Calculated properties

Task: estimate the MACE-MPA-0 (machine-learned potential) result for the (1 1 0) facet of intermetallic CoCu3Al4 (space group #123) (slab thickness = 4.1 Å).
Answer: surface energy σ 1.25 J m-2

Q: What does PBEsol give for the (0001) surface of Zn4Al3 (space group P63/m) (4.6 Å film)?
A: The calculated energy band gap is 0.00 eV.

Task: estimate the HSE12s+SOC result for C incorporated on the N sublattice (C_N) in LaIrSiN (space group #129) (1 out of 8).
Answer: DOS within ~0.4 eV of EF 0.248 states/eV per atom

Q: What does r2SCAN give for Ti incorporated on the Hf sublattice (Ti_Hf) in hafnium niobium tungsten carbide HfNb3WC5 (space group #160) (1 out of 4) (remark: doubtful: the cells may differ in a second way, such as a distortion that only some of them made, so their differences needn't come from the stated change)?
A: The substitutional energy is 0.13 eV.

Q: What does PBEsol give for the (100) surface of Zr2AuGe2 (space group P4/mbm) (13.6 Å film)?
A: The DOS within ~0.2 eV of EF is 0.586 states/eV per atom.

Task: estimate the PBEsol result for the (1 0 1) facet of intermetallic NbAu4 (space group #139) (slab thickness = 11.4 Å).
Answer: electron work function 4.91 eV

Task: estimate the HSE06 result for a neutral Au-on-Ag antisite defect (Au_Ag) in intermetallic Au4AgZn2Al (space group #166) (supercell size: 32 atoms).
Answer: DOS within ~0.4 eV of EF 0.227 states/eV per atom

Q: What does r2SCAN+D3(BJ) give for a freestanding sheet of nickel selenide NiSe (space group #166) (3-layer)?
A: The electron work function is 4.85 eV.

Q: What does r2SCAN give for intermetallic Ta3W2Mo3 (space group #71)?
A: The V/N is 16.4 Å^3/atom.

Task: estimate the r2SCAN result for Ca2FeRu3Si2P2 (space group #5).
Answer: formation enthalpy -0.81 eV atom⁻¹

Task: estimate the MS-B86bl result for the (1 0 0) facet of In4PAs2Sb (space group #121) (slab thickness = 6.1 Å) (remark: doubtful: it includes the strain energy of another functional's geometry).
Answer: surface energy σ 0.53 J m-2

Task: estimate the SG4 result for the (0 0 1) facet of niobium nickel arsenide NbNiAs (space group #62) (slab thickness = 10.8 Å).
Answer: electron work function 3.93 eV

Task: estimate the HSE06 result for the rhodium platinum germanide RhPtGe (space group #216).
Answer: DOS within ~0.2 eV of EF 0.296 states/eV per atom and average Fermi velocity 9.841 10⁵ m/s

Task: estimate the SevenNet-0 (machine-learned potential) result for Zn3S2Te (space group #44).
Answer: bulk modulus K 58 GPa

Q: What does r2SCAN-L give for the (10-10) facet of intermetallic SrAu2In (space group #194) (slab thickness = 12.4 Å)?
A: The DOS within ~0.2 eV of EF is 0.499 states/eV per atom.

Task: estimate the LAK result for C incorporated on the N sublattice (C_N) in alpha-Li3N (1 out of 8).
Answer: net μ_spin per cell 1 μB and maximum atom-resolved spin moment 0.389 μB

Task: estimate the r2SCAN+D3(BJ) result for Te incorporated on the As sublattice (Te_As) (site 2 of 2) in ordered InAs0.75Sb0.25 (space group #115) (1 out of 12) (remark: doubtful).
Answer: substitutional energy 0.14 eV

Q: What does r2SCAN give for the hafnium zirconium titanium germanide HfZr3Ti4Ge4 (space group #38)?
A: The V/N is 18.0 Å^3/atom.

Q: What does HSE06 give for intermetallic ScURe4 (space group #186)?
A: The DOS within ~0.4 eV of EF is 0.706 states/eV per atom, the spin polarisation of the electronic states near the Fermi level is 2.53 % and the maximum atom-resolved spin moment is 1.716 μB.

Q: What does r2SCAN give for O incorporated on the F sublattice (O_F) (3-fold site) in orthorhombic KMnF3 (space group #62) (8.33% O-doped) (remark: not the ground state)?
A: The a is 5.783 Å, the unit-cell edge length b is 8.364 Å, the lattice constant c is 5.783 Å, the average bond length at the dopant site (2 nearest neighbors) is 1.871 Å and the relative variation of the volume per atom is -4.039 %.

Q: What does PBEsol+D3(BJ) give for a neutral Be-on-Cd antisite in BeCdSSe (space group P3m1) (36-atom cell, from the pure elements) (remark: doubtful: it includes the strain energy of another functional's geometry)?
A: The ΔEf is -0.59 eV.

Q: What does vdW-DF give for S incorporated on the O sublattice (S_O) (site 1 of 3) in barium hafnium oxide Ba2Hf3O8 (space group #12) (1 out of 16) (remark: doubtful: it includes the strain energy of another functional's geometry)?
A: The substitutional energy is 2.71 eV.

Task: estimate the v2-sregTM result for a neutral Rh vacancy (V_Rh) (next to 6 Ce and 3 Pb) in intermetallic CeRhPb (space group #189) (supercell size: 27 atoms).
Answer: net μ_spin per cell 4.485 μB and maximum atom-resolved spin moment 0.652 μB

Q: What does r2SCAN give for the (10-10) facet of intermetallic Nb2IrAl3 (space group #194) (slab thickness = 4.5 Å)?
A: The surface energy σ is 2.09 J m-2.